Ca2O4Ti (Fd-3m) by r2SCAN => net spin moment 0.0 μB per atom
CuNi3O6 (R3) by r2SCAN => net spin moment 0.1 μB per atom
ZnGeO3 (Aem2) by r2SCAN => net spin moment 0.0 μB per atom
ThPdSn (F-43m) by r2SCAN => net spin moment 0.0 μB per atom
Ba2CoFeO6 (R-3m) by r2SCAN+U => net spin moment 0.5 μB per atom
AgAlCl5 (C2/m) by r2SCAN+rVV10 => net spin moment 0.0 μB per atom
Ac2NiFeO6 (I4/m) by r2SCAN+U => net spin moment 0.6 μB per atom
O4UY (I41/amd) by r2SCAN => net spin moment 0.2 μB per atom